Calculated properties

a-InGaZnO₄ (low density, 5.53 g/cc), O atom (bonded to 2 In and 1 Ga; 3.64 Å from the defect) at interstitial H (charge +1; as a hydroxyl; nearest metals In at 2.6 Å, In at 2.6 Å, Zn at 2.8 Å, Ga at 3.0 Å and Ga at 3.0 Å) by r²SCAN (remark: such values missed their lab check; a learned potential made the glass) => ¹⁷O quadrupolar coupling constant C_Q 6.87 MHz, quadrupolar asymmetry parameter ηQ 0.15